rev-vdW-DF2//r²SCAN+rVV10 run on bare AlN(10-10), etch step *AlCl2 + Cl2(g) → *AlCl2-Cl + Cl (on 1 Al and 1 N), where Cl is shared with Al (Cl2 splitting its Cl-Cl bond; once the site has reacted with 2 Cl2), 0.93 nm² cell (remark: not checked against measurements) finished: initial-state adsorption energy E_ads (negative values indicate binding) = -1.19 eV
PBEsol run on polar orthorhombic (Pca21) ZrO2 with Ti on 12.5% of the cation sites, clamped to the polar phase's (111) plane at -2% biaxial strain, in its own lowest orientation, one quasi-random Zr28Ti4O64 cell (remark: not checked against measurements) finished: relative energy with respect to the ferroelectric Pca2_1 film = -0.5 meV per formula unit
DD-RSH-CAM run on alpha-quartz germanium oxide, rhodium incorporated on the germanium sublattice (remark: a charge may not be stable; a further charge may be stable) finished: lowest value of q among the stable charge states = -3 e
LDA run on ZrO2:Sn (6.25 cat%) in the monoclinic P21/c phase, epitaxially strained to the (001) plane of the polar phase at 0% biaxial strain, in its own lowest-energy orientation, single Zr30Sn2O64 SQS (remark: not checked against measurements) finished: relative energy with respect to the ferroelectric Pca2_1 film = -30.2 meV per formula unit